Calculated properties

Crystal; Space group; Case; Method; Remark; Result; expt.
PdSn; P63/mmc; (10-10) surface, 10.6 Å film; HISS; -; theoretical electronic band gap 0.0 eV; bulk PdSn (B31, Pnma): band gap = 0 eV (a metal, no gap)
La3SnO; R-3m; Cl substituting for O, 1 in 7; DFT (r2SCAN); -; DOS within ~0.4 eV of EF 0.915 states/eV per atom; -
KAt; Fm-3m; neutral H interstitial, 32-atom cell; DFT (LDA); doubtful: differences from other cells or methods may come from unequal k-meshes, smearings or other settings; maximum site-projected spin moment 0.270 Bohr magnetons; -
NaICl2; P6_3/mmc, #194; -; HSEsol; -; "theoretical minimum direct energy gap 2.524 eV; reciprocal of the direction-averaged inverse hole effective mass 1.295 mₑ"; -
CsLiCdO2; C2/m; neutral H interstitial, 30-atom cell, from the pure elements; DFT (PBEsol); -; defect formation energy 0.6 eV; -
Mn2InTaO6 (manganese indium tantalum oxide); R3, #146; -; vdW-DF2; -; maximum site-projected spin moment 4.465 Bohr magnetons; -
RhAuCu4; F-43m; neutral Cu-on-Rh antisite, 24-atom cell, from the pure elements; DFT (r2SCAN); -; defect formation energy 0.2 eV; -
InAl4PAs4; Cm; (010) surface, 8.1 Å film; hybrid DFT (HSE06); -; E_vac − E_VBM 5.8 eV; -